{"formula": "rhombohedral MgCd₂Zn₂O₅", "sg": "R3m", "case": "under biaxial strain of +2% in the (10-10) plane", "xc": "HSE06", "atomic volume [Å^3/atom]": 13.8}
{"formula": "tetragonal CuPS₃", "sg": "P4₂/mnm", "case": "P = 2 GPa", "xc": "r2SCAN", "lowest ω_opt(Γ) (< 0 if imaginary) [1/cm]": 44.68, "mean electronic dielectric constant ε_∞": 6.854, "zero-frequency electronic refractive index (directional average)": 2.618}
{"formula": "tetragonal K₂MgCdBi₂", "sg": "P-4m2", "xc": "r2SCAN", "remark": "doubtful", "direction-averaged hole mass m_h (harmonic mean) [m_e]": 0.124}
{"formula": "trigonal SrCaZn₂Si₂", "sg": "P-3m1", "xc": "MACE-MPA-0 (machine-learned potential)", "single-crystal elastic constant C44 [GPa]": 31.64, "ν_H": 0.212, "polycrystalline longitudinal sound velocity [km s⁻¹]": 4.765, "polycrystalline transverse sound velocity [km s⁻¹]": 2.881, "Debye temperature Θ_D from the average sound velocity [K]": 335.2}
{"formula": "tetragonal InP", "sg": "P4/nmm", "xc": "r2SCAN+rVV10", "theoretical E_gap [eV]": 0.00, "experimental value": "InP (cubic (-43m), F-43m): band gap 1.35 eV"}
{"formula": "cubic Ta₂CrCu", "sg": "Fm-3m", "xc": "PBEsol", "remark": "without LO-TO splitting", "highest optical phonon frequency at Γ [1/cm]": 242}
{"formula": "In2GaAl2N5", "sg": "R3m", "xc": "rVV10", "remark": "doubtful: it includes the strain energy of another functional's geometry", "E_form [eV per atom]": -0.58}
{"formula": "tetragonal NaGaSiO₄", "sg": "I-4", "xc": "MACE-MPA-0 (machine-learned potential)", "bulk modulus B_0 [GPa]": 51}
{"formula": "orthorhombic Fe₃Ga", "sg": "Immm", "xc": "PBEsol", "lowest ω_opt(Γ) (< 0 if imaginary) [1/cm]": 138.7}
{"formula": "hexagonal NaIF₂", "sg": "P6₃/mmc", "xc": "r2SCAN", "lowest ω_opt(Γ) (< 0 if imaginary) [1/cm]": -67.13}
{"formula": "VW", "sg": "Fd-3m", "case": "on the lattice of TaW", "xc": "r2SCAN", "average nearest-neighbor distance [Å]": 2.796, "average distance from the V site to its 8 nearest neighbors [Å]": 2.796}
{"formula": "orthorhombic HfNb₂TaC₄", "sg": "Pmmm", "xc": "HSE06", "remark": "doubtful: it includes the strain energy of another functional's geometry", "E_form [eV per atom]": -0.80}
{"formula": "tetragonal WGe₂", "sg": "I4/mmm", "case": "-0.75% strain applied along the [100] axis", "xc": "r2SCAN", "atomic volume [Å^3/atom]": 15.0}
{"formula": "tetragonal Al₂SiS", "sg": "I-42d", "case": "-1% strain applied along the [100] axis", "xc": "r2SCAN", "strain energy [meV atom⁻¹]": 0.437, "uniaxial stress (+ tensile, − compressive) [GPa]": -0.625}
{"formula": "hexagonal LaNiCuSi", "sg": "P6₃mc", "xc": "MGGAC", "N(E) within ~0.2 eV of E_F [states/eV per atom]": 0.645}
{"formula": "Ti3TaIn2", "sg": "P-3m1", "xc": "PET-MAD-S 1.6 (machine-learned potential)", "bulk modulus B_0 [GPa]": 119}
{"formula": "orthorhombic Ta₅W₃", "sg": "Cmmm", "xc": "rSCAN", "N(E) within ~0.2 eV of E_F [states/eV per atom]": 0.872}
{"formula": "Cd2Mg4S5Se", "sg": "R3m", "xc": "r2SCAN", "direction-averaged hole mass m_h (harmonic mean) [m_e]": 0.673}
{"formula": "trigonal Li₂BaCaP₂", "sg": "P-3m1", "xc": "HSE06", "remark": "without LO-TO splitting", "highest optical phonon frequency at Γ [1/cm]": 412}
{"formula": "chalcopyrite AgGaSe₂", "sg": "I-42d", "xc": "r2SCAN", "E_form [eV per atom]": -0.54, "experimental value": "formation enthalpy -239.4 kJ/mol (298 K, EMF)"}
{"formula": "Rh2O3(II)-type In₂O₃", "case": "-1.5% strain applied along the [010] axis", "xc": "r2SCAN", "longest O–neighbour distance in the first coordination sphere [Å]": 2.314, "average transverse strain [%]": 0.493}
{"formula": "monoclinic ordered Sn₀.₅Ge₀.₅", "sg": "C2/m", "case": "P = 4 GPa", "xc": "r2SCAN", "longest Ge–neighbour distance in the first coordination sphere [Å]": 2.605, "volumetric change [%]": -6.172}
{"formula": "triclinic In₂AlGaSe₆", "sg": "P1", "xc": "r2SCAN", "lowest ω_opt(Γ) (< 0 if imaginary) [1/cm]": 46.92, "mean electronic dielectric constant ε_∞": 6.432, "zero-frequency electronic refractive index (directional average)": 2.536}
{"formula": "monoclinic LaPbO₂Cl", "sg": "P2₁/m", "xc": "SevenNet-0+D3(BJ) (machine-learned potential)", "Voigt–Reuss–Hill shear modulus [GPa]": 12.19, "isotropic Young's modulus in the Voigt–Reuss–Hill (VRH) scheme [GPa]": 33.14, "ν_H": 0.359, "polycrystalline longitudinal sound velocity [km s⁻¹]": 2.990, "polycrystalline transverse sound velocity [km s⁻¹]": 1.402, "Debye temperature Θ_D from the average sound velocity [K]": 167.3}